Q: What does DD-PBE0 on HSE06 geometries give for substitutional Os on the Hf site (Os_Hf) in monoclinic hafnium(IV) oxide (P2_1/c) (charge 0, spin 1, about C1 symmetry, nucleus: Os with 6 O at 1.94 to 2.17 Å, part of the defect and with the most spin) (remark: transition-metal guests' couplings missed their lab check; much of the isotropic part may be the PAW potential's error; the PAW potential made test molecules' isotropic parts too large; the orbital term is left out, and may be large; the isotropic part lacks core polarization)?
A: The isotropic part of the ¹⁸⁹Os hyperfine tensor is -323 MHz.

Task: estimate the RPBE on r2SCAN geometries result for solute Y atoms in titanium disilicide (Cmcm) (chemical-potential range limited by precipitation of the pure elements or by vacancies forming spontaneously, without other compounds as competing phases) (remark: the same calculation in r2SCAN missed its lab check; this route is in doubt).
Answer: equilibrium activation energy for diffusion by the Ti vacancy mechanism, relative to its most stable site (Ti-rich limit) 7.55 eV and equilibrium activation energy for diffusion by the Ti vacancy mechanism, relative to its most stable site (Si-rich limit) 6.17 eV